crystal; symmetry; functional; surface energy γ [J m-2]
Sc4AgZn3 (11-20); R-3m; r2SCAN; 1.4
Ba2Lu2O5 (010); Ima2; r2SCAN; 1.1